First-principles data

Crystal  Symmetry  Case  Theory  Remark  Energy to exchange two nearby atoms [eV]
1T-VSe2  P-3m1  Se and V on each other's sites, charge: 0  r2SCAN+rVV10  ends as another defect, in which an exchanged atom lies far from the site that it was given  3.01
Ta3Sn  #223  Sn and Ta on each other's sites, charge: 0  r²SCAN  -  0.48
SrCuO2  #63  Cu and Sr on each other's sites, charge: 0  r²SCAN  ends as another defect, in which an exchanged atom lies far from the site that it was given  3.08
cobalt triantimonide (CoSb3)  #204  Co and Sb on each other's sites, charge: 0  r²SCAN  -  5.25